Computed values

- In2AlAs2Sb (space group Imm2), (100) surface plane, 4.4 Å thick: SCAN theoretical E_g (direct) 1.552 eV
- ordered In0.5Al1.5O3 (space group R3), nitrogen substitutional on oxygen (NO) (4-fold site), x_N = 16.7%: DFT (LDA) total spin magnetic moment of the cell 1 μB, largest single-site spin moment (m_max) 0.493 μB
- SnPtS2Se2 (space group C2/m): r2SCAN+rVV10+SOC directional harmonic mean hole mass ⟨1/m_h*⟩⁻¹ 0.372 m_0
- ordered IrPdGe0.75Si1.25 (space group Pm): DFT-PBEsol enthalpy of formation -0.61 eV atom⁻¹
- In6Se5S (space group Cm), 2D slab, 2-layer-thick film: r2SCAN+D3(BJ) mean nearest-neighbor separation 2.614 Å, z_max − z_min of the atomic positions 13.79 Å, average layer-to-layer distance 8.422 Å
- FeNiB2 (space group Amm2), neutral B vacancy (site 2 of 2), 24-atom cell, from the pure elements: MACE-MPA-0 (machine-learned potential) defect formation enthalpy ΔH_f 0.39 eV
- t-hafnium oxide, (100) surface plane, 7.1 Å thick: rev-vdW-DF2 VBM depth below vacuum 6.02 eV
- LiZrSiP (space group P4/nmm): DFT (LDA) volume 15.0 A^3/atom
- Y2NP (space group R-3m), lanthanum substitutional on yttrium (LaY), 1 of 14 replaced: DFT-PBEsol cell length a 3.675 Å, c lattice constant 18.59 Å, average nearest-neighbor distance at the 6-coordinate dopant site 2.706 Å, atomic volume change ΔΩ/Ω_0 1.706 %
- ordered MoTe0.75S0.25Se, 2D slab: GLLB-SC directional harmonic mean hole mass ⟨1/m_h*⟩⁻¹ 0.638 m_0
- SnSb2Te4 (space group R-3m), 2D slab, number of layers: 1: DFT (LDA) electron affinity (EA) 4.36 eV
- WRe2S6, 2D slab: DFT (LDA) (remark: doubtful: differences from other cells or methods may come from unequal k-meshes, smearings or other settings) E_vac − E_F 4.30 eV